First-principles data

crystal; symmetry; system; theory; calculated bandgap energy [eV]
Sn2S3Te; P3m1; +3% strain applied along the [1-100] axis; HSE06+D3(BJ); 0.00
CdZn4O5; I4/mmm; -; hybrid DFT (HSE06); 1.46
InGa4AsPSb3; P1; -; hybrid DFT (HSE06); 0.65
Sc6WO12; R-3; pressurized to 3 GPa; AK13; 3.52